r2SCAN run on LuAgSn in P63mc finished: crystal density = 9.76 g/cm3, ΔE vs. competing phases = -89 meV/atom, atomization energy per atom = 4.03 eV per atom, electronic density of states at the Fermi level N(E_F) = 0.13 per eV per atom
r2SCAN run on orthorhombic AlPtTh in Pnma, No. 62 finished: crystal density = 11.77 g/cm3, ΔE vs. competing phases = 59 meV/atom, atomization energy per atom = 6.17 eV per atom, electronic density of states at the Fermi level N(E_F) = 0.80 per eV per atom